{"formula": "H-capped 4H-SiC(11-20)", "case": "reaction NH3(g) + H* → NH2* + H2(g) (exchange with a surface group; the two bonds swap partners) at a surface Si atom, 1.07 nm² cell", "xc": "HSE06-D3(BJ)//r2SCAN+rVV10 with a ωB97M-V cluster correction", "remark": "not checked against measurements", "adsorption energy before reaction (negative if bound) [eV]": -0.18, "reaction energy (from the separated reactants to the separated products) [eV]": -0.40, "reaction energy (from the separated reactants to the adsorbed products, before desorption) [eV]": -0.46, "desorption energy of the gaseous product [eV]": 0.05}
{"formula": "iridium monosilicide", "sg": "Pnma, orthorhombic", "case": "Os in solid solution, rich limits set by the pure elements or spontaneous vacancies, ignoring other compounds", "xc": "PBEsol on r2SCAN geometries", "remark": "the same calculation in r2SCAN missed its lab check; this route is in doubt", "equilibrium activation energy of diffusion by Ir vacancies, from its most stable site (Ir-rich) [eV]": 4.85, "equilibrium activation energy of diffusion by Ir vacancies, from its most stable site (Si-rich) [eV]": 3.40}